Simulation summary

Calculations on GaIrO4 (I4_1md) with HSE06 yield an elastic stiffness constant C33 of 471.1 GPa, an elastic stiffness constant C44 of 114.0 GPa, an isotropic Poisson ratio (VRH) of 0.312, a longitudinal sound speed in the polycrystalline material of 6.737 km/s, a shear sound speed (polycrystalline) of 3.522 km/s and an elastic Debye temperature θD of 541.2 K.

Calculations on Ga3PtSc2 (P3m1) with GGA-PBEsol yield an elastic stiffness constant C33 of 91.47 GPa, an elastic stiffness constant C44 of 61.06 GPa, an isotropic Poisson ratio (VRH) of 0.295, a longitudinal sound speed in the polycrystalline material of 4.512 km/s, a shear sound speed (polycrystalline) of 2.434 km/s and an elastic Debye temperature θD of 312.3 K.

Calculations on HfCuIn (P63/mmc) with GGA-PBEsol yield an elastic stiffness constant C33 of 152.8 GPa, an elastic stiffness constant C44 of 64.94 GPa, a direction-averaged Drude plasma frequency of 4.915 eV, an intraband plasma frequency ωp (E ∥ ab) of 3.534 eV, a ħω_p,c of 6.893 eV and a mean ρ0 × λ over crystal directions of 9.787 10⁻¹⁶ Ω m².

Calculations on N6Nb5Ti (P-62m) with GGA-PBEsol yield an elastic stiffness constant C33 of 664.0 GPa, an elastic stiffness constant C44 of 190.8 GPa, an isotropic Poisson ratio (VRH) of 0.250, a longitudinal sound speed in the polycrystalline material of 8.623 km/s, a shear sound speed (polycrystalline) of 4.979 km/s and an elastic Debye temperature θD of 757.5 K.

Calculations on Rh5W (P-62m) with GGA-PBEsol yield an elastic stiffness constant C33 of 573.5 GPa, an elastic stiffness constant C44 of 115.2 GPa, a direction-averaged Drude plasma frequency of 5.163 eV, an intraband plasma frequency ωp (E ∥ ab) of 4.617 eV, a ħω_p,c of 6.109 eV and a mean ρ0 × λ over crystal directions of 7.742 10⁻¹⁶ Ω m².

Calculations on CdNa2O4Pb (I-42m) with GGA-PBEsol yield an elastic stiffness constant C33 of 77.81 GPa, an elastic stiffness constant C44 of 21.99 GPa and an isotropic Poisson ratio (VRH) of 0.411.

Calculations on CoPtSi4 (R-3m) with HSE06 yield an elastic stiffness constant C33 of 260.3 GPa, an elastic stiffness constant C44 of 56.91 GPa, an isotropic Poisson ratio (VRH) of 0.366, a longitudinal sound speed in the polycrystalline material of 5.950 km/s, a shear sound speed (polycrystalline) of 2.738 km/s and an elastic Debye temperature θD of 381.1 K.

With LDA, we obtain for CsLiO2Zn (I-4m2) an elastic stiffness constant C33 of 103.9 GPa, an elastic stiffness constant C44 of 19.01 GPa, an isotropic Poisson ratio (VRH) of 0.279, a longitudinal sound speed in the polycrystalline material of 4.555 km/s, a shear sound speed (polycrystalline) of 2.523 km/s and an elastic Debye temperature θD of 346.2 K.

Calculations on Ag2CuSbTe4 (I-42m) with LDA yield an elastic stiffness constant C33 of 64.26 GPa, an elastic stiffness constant C44 of 18.97 GPa, an isotropic Poisson ratio (VRH) of 0.404, a longitudinal sound speed in the polycrystalline material of 3.317 km/s, a shear sound speed (polycrystalline) of 1.334 km/s and an elastic Debye temperature θD of 144.6 K.

With r²SCAN, we obtain for AsPd5Si (P4/mmm) an elastic stiffness constant C33 of 215.3 GPa, an elastic stiffness constant C44 of 59.60 GPa, an isotropic Poisson ratio (VRH) of 0.382, a longitudinal sound speed in the polycrystalline material of 4.847 km/s, a shear sound speed (polycrystalline) of 2.117 km/s and an elastic Debye temperature θD of 287.4 K.

Calculations on GaGeNi2Sr2 (P4mm) with GGA-PBEsol yield an elastic stiffness constant C33 of 33.37 GPa, an elastic stiffness constant C44 of 14.94 GPa, an isotropic Poisson ratio (VRH) of 0.277, a longitudinal sound speed in the polycrystalline material of 3.358 km/s, a shear sound speed (polycrystalline) of 1.865 km/s and an elastic Debye temperature θD of 221.3 K.

With GGA-PBEsol, we obtain for Ca2PSiSn2 (P4mm) an elastic stiffness constant C33 of 92.34 GPa, an elastic stiffness constant C44 of 16.75 GPa, a direction-averaged Drude plasma frequency of 3.605 eV, an intraband plasma frequency ωp (E ∥ ab) of 4.003 eV, a ħω_p,c of 2.635 eV and a mean ρ0 × λ over crystal directions of 23.56 10⁻¹⁶ Ω m².